- Ge2SbGaTe5 (P3m1): LDA lowest optical phonon at the zone centre (negative if imaginary) 30.04 cm⁻¹
- MnV5O9F3 (Amm2): r²SCAN net magnetic moment 0.61 μB per atom
- PtPdSi (F-43m), -3% uniaxial strain along [001]: PBE (remark: doubtful) density of states within about 0.2 eV of the Fermi level 1.189 states/eV per atom, mean Fermi velocity 3.279 10⁵ m/s, energy relative to the unstrained cell -4.775 meV/atom, uniaxial stress, positive in tension 19.80 GPa
- Ta2S5 (Cmmm): r²SCAN density 5.036 g/cm³, mean distance to the nearest neighbour 2.382 Å, lattice constant a 4.884 Å, lattice constant b 14.87 Å, lattice constant c 4.741 Å, mean distance from the S site to its first shell of neighbours 2.421 Å
- GaReMg4 (F-43m): MACE-MPA-0 (machine-learned potential) (remark: without LO-TO splitting) highest zone-center phonon frequency 495 cm⁻¹
- Al3BiAsSb (P3m1): PBEsol elastic constant C44 24.91 GPa, Poisson's ratio (Hill average) 0.279, longitudinal speed of sound in a polycrystal 4.342 km/s, transverse speed of sound in a polycrystal 2.405 km/s, elastic Debye temperature 262.9 K
- AlSc5N6 (C2/m), under uniaxial strain of +2.25% in the [100] direction: r²SCAN energy relative to the unstrained cell 6.787 meV/atom, uniaxial stress, positive in tension 9.053 GPa
- AlGa4InN6 (Cm), -1% isotropic strain within the (010) plane: PBEsol longest distance from Ga to its first shell of neighbours 1.990 Å, strain normal to the (010) plane 0.711 %
- InAuSTe (R3m): AM05 density of states within about 0.2 eV of the Fermi level 0.081 states/eV per atom
- CoZrH3 (Cmcm): revPBE net magnetic moment 0.15 μB per atom
- YAl2InN4 (P2/m), on the lattice of YSc2InN4: PBEsol mean distance to the nearest neighbour 2.241 Å, mean distance from the Al site to its 6 nearest neighbours 2.210 Å
- MoZrCSi (R3m): LDA (remark: doubtful: it includes the strain energy of another functional's geometry) formation energy -0.45 eV per atom
- LaSi2TaO8 (I-4m2): MACE-MPA-0 (machine-learned potential) (remark: without LO-TO splitting) highest zone-center phonon frequency 1001 cm⁻¹
- ZrV3Si4 (Pm), on the lattice of ZrTi3Si4: revTPSS density of states within about 0.2 eV of the Fermi level 0.841 states/eV per atom
- GaIn3Sb2As2 (P3m1): MACE-MPA-0 (machine-learned potential) shear modulus (Hill average) 19.88 GPa, Young's modulus (Hill average) 51.96 GPa, elastic constant C11 71.11 GPa, elastic constant C12 35.61 GPa, elastic constant C13 25.43 GPa, elastic constant C33 88.96 GPa
- ReMoS2Se2 (P-6m2), at a pressure of 6 GPa: PBE+D3(BJ) lattice constant a 3.167 Å, lattice constant c 11.66 Å, density 8.265 g/cm³, mean distance to the nearest neighbour 2.440 Å, mean distance from the Mo site to its 6 nearest neighbours 2.497 Å
- ordered Hg0.5Zn0.5S (P63mc): PBEsol lowest optical phonon at the zone centre (negative if imaginary) 24.27 cm⁻¹
- Ga5AlN6 (Cm): PBEsol lattice constant a 16.46 Å, lattice constant b 3.170 Å, lattice constant c 5.155 Å, density 5.674 g/cm³, mean distance to the nearest neighbour 1.927 Å, β of the conventional cell 90.03 °
- vacancy-ordered double perovskite ZrCs2Cl6: PBE (remark: without LO-TO splitting) highest zone-center phonon frequency 307 cm⁻¹
- cubic antiperovskite Na3OBr: GW (G0W0 from PBE) computed smallest direct gap 3.262 eV
- ZnPbTe2 (P3m1): LDA volume 30.1 Å³ per atom
- Sn4MoS10 (P-3m1), at a pressure of 6 GPa: rVV10 change in volume -10.82 %
- BiFeCaPbO6 (F-43m): revTPSS net magnetic moment 0.29 μB per atom
- wurtzite SnC: PBEsol lowest optical phonon at the zone centre (negative if imaginary) 97.32 cm⁻¹
- SnGe3SeTe3 (Cm), +1% biaxial strain in the (001) plane: SevenNet-0 (machine-learned potential) energy relative to the unstrained cell 1.074 meV/atom, mean in-plane stress, positive in tension 0.585 GPa
- Al2Ga (P-3m1), +2.4% isotropic strain within the (0001) plane: LDA computed band gap 0.00 eV
- CrNb2Si6 (C222): r²SCAN density of states within about 0.2 eV of the Fermi level 0.383 states/eV per atom
- NiAg2O2F (P-3m1): PBE+U volume 12.2 Å³ per atom
- Y4P3F3 (P2/m): PBE (remark: without LO-TO splitting) highest zone-center phonon frequency 519 cm⁻¹
- InCaRbP2 (P-4m2), +2.4% equibiaxial strain in (001), other strain components zero: r2SCAN+D3(BJ) computed band gap 1.01 eV
- SnMg2GeO6 (R3): rigid-ion Morse (force field) elastic constant C44 57.73 GPa, Poisson's ratio (Hill average) 0.294, longitudinal speed of sound in a polycrystal 7.187 km/s, transverse speed of sound in a polycrystal 3.884 km/s, elastic Debye temperature 586.4 K
- ordered In0.25Ga0.75N (Pm), under uniaxial strain of -2% in the [010] direction: PBE lowest optical phonon at the zone centre (negative if imaginary) 100.1 cm⁻¹